Calculated properties

With r²SCAN+rVV10, we obtain for melt-quenched amorphous Ag–Ge–Te (21 at.% Ag, 44 at.% Ge and 35 at.% Te) (remark: a learned potential made the glass) a specific heat capacity in the harmonic approximation at 500 K of 0.248 J g⁻¹ K⁻¹ and a specific heat capacity in the harmonic approximation at 600 K of 0.249 J g⁻¹ K⁻¹.
With r²SCAN+rVV10, we obtain for melt-quenched amorphous Si–C–N–O (11 at.% Si, 69 at.% C, 13 at.% N and 7 at.% O, 3.003 g/cm3) (remark: a learned potential made the glass; the glass is under strong stress; the alloy has partly unmixed) a specific heat capacity in the harmonic approximation at 500 K of 1.12 J g⁻¹ K⁻¹ and a specific heat capacity in the harmonic approximation at 600 K of 1.26 J g⁻¹ K⁻¹.